Simulation summary

HSE06 on r²SCAN geometries predicts that an O atom (of a hydroxyl; neighbours Ga at 1.95 Å (which has 4 O), Ga at 2.07 Å (5 O), In at 2.53 Å (6 O); H at 0.981 Å; 0.98 Å from the defect) at interstitial H (charge -1; as a hydroxyl; nearest metals Ga at 2.5 Å, Ga at 2.5 Å, Zn at 2.6 Å, Zn at 3.0 Å and In at 3.3 Å) in a-InGaZnO₄ (remark: such values missed their lab check; a learned potential made the glass; it may ionize in a larger cell; metals trap two of the electrons, and in HSE06 such forms are almost never as stable as charge +1; includes a lasting rearrangement of the glass; the sign means little, as η is near 1) has a NQCC C_Q for ¹⁷O of 6.02 MHz and a η (EFG) of 0.90.